First-principles data

Task: estimate the r2SCAN on HSE06 geometries result for N on O's site in rutile SnO2 (space group P42/mnm) (charge +1, spin 1, about Cs symmetry, nucleus: Sn with 5 O at 2.00 to 2.07 Å and 1 N at 2.16 Å, 2.16 Å from the atom with the most spin) (remark: this charge is never the stable one; the isotropic part lacks core polarization).
Answer: a$_{iso}$(¹¹⁹Sn) 226 MHz and axial hyperfine parameter b(¹¹⁹Sn) in A∥ = a + 2b 3.85 MHz